DFT results

1. amorphous HfO2 with 6.7 OH per nm², reaction [C6H6N]* + Hf(NO3)4 → NO3* + [C6H6N]Hf(NO3)3 at a full inhibitor layer of aniline (bound by aniline + OH* → C6H6N* + H2O; 4.2 per nm²), less one molecule per cell,, 1.19 nm² cell, gas at 10 Pa: transition-state theory on optB88-vdW//r2SCAN+rVV10 (remark: not checked against measurements; from a constrained structure, not a true saddle; one patch of a glass that a learned potential made; with estimated vibrations) log10 of the rate constant of the reaction from the adsorbed state in s⁻¹ (250 °C) 1.6
2. bare Cu(111), reaction [C6H6N]* + TiBr4 → Br* + [C6H6N]TiBr3 at a full inhibitor layer of aniline (bound by aniline → C6H6N* + ½ H2; 5.4 per nm²), 1.48 nm² cell, gas at 10 Pa: transition-state theory on optB88-vdW//r2SCAN+rVV10 (remark: not checked against measurements; a lower path may exist; from a constrained structure, not a true saddle; with estimated vibrations) log10 of the rate constant of the reaction from the adsorbed state in s⁻¹ (400 °C) -32.6
3. a-SiO<sub>2</sub> in the dried state (surface concentration of free OH: 1.4/nm²) with Si sites that are strained and exposed, reaction [C6H5N]H* + Hf(NMe2)4 → [C6H5N]Hf(NMe2)3* + HNMe2 (Hf(NMe2)4 = tetrakis(dimethylamido)hafnium) at a full inhibitor layer of aniline (bound by aniline → C6H6N* + H*; 1.4 per nm²), 1.45 nm² supercell, gas pressure 10 Pa: transition-state theory on HSE06-D3(BJ)//r2SCAN+rVV10 (remark: not checked against measurements; a higher saddle may lie on the way; an unconfirmed saddle; one patch of a glass that a learned potential made; the slab has a lower form; with estimated vibrations) log10 of the rate constant of the reaction from the adsorbed state in s⁻¹ (250 °C) -1.2
4. pristine W(110), reaction Hf(NEtMe)4 → C12H31HfN4* + H* (by C-H scission; Hf(NEtMe)4 = tetrakis(ethylmethylamido)hafnium) at a full inhibitor layer of aniline (bound by aniline → C6H6N* + ½ H2; 2.7 per nm²), 1.48 nm² supercell, gas pressure 10 Pa: transition-state theory on rev-vdW-DF2//r2SCAN+rVV10 (remark: not checked against measurements; with estimated vibrations) log10 of the rate constant of the reaction from the adsorbed state in s⁻¹ (250 °C) 1.8